α-cristobalite SiO2(101) surface with 4.9 single silanol groups per nm², band of the Si-O stretch of OH bonded to La and Si (mixed with the Si-O stretch of OH bonded to Si; one mode per cell) at the reacting site before the step La-O-H* + HfCl4 → La-O-HfCl3* + HCl (earlier: LaCp3 binds at O-H and loses Cp as CpH, then H2O replaces the grafted group's Cp with OH, releasing CpH (twice)), lateral cell size 1.6 nm²; rev-vdW-DF2 (remark: such values missed their lab check in r2SCAN+rVV10; other bonds also changed, which the equation doesn't show); vibrational frequency in the harmonic approximation: 860 1/cm